DFT results

MoPO4 [Cmcm, #63] was studied in r2SCAN+U, where its m$_{h}$* (∥ b) equals 3.8 mₑ, its hole effective mass along the a axis equals 4.9 mₑ and its m$_{h}$* (∥ c) equals 5.3 mₑ.

Within r²SCAN, tetragonal Sc$_{2}$Pd$_{9}$Ag [P4/mmm] is found to have a formation energy from the elements of -0.6 eV atom⁻¹.

orthorhombic K$_{4}$Cd$_{2}$PbSn [Amm2] was studied in r²SCAN, where its electron effective mass equals 0.51 mₑ.

Within r²SCAN, tetragonal LaNi$_{2}$SnAs [P4/nmm] is found to have a spectral width of the indefinite-permittivity range of 0.00 eV and a mean imaginary part of the interband dielectric function from 800 to 2500 nm of 29.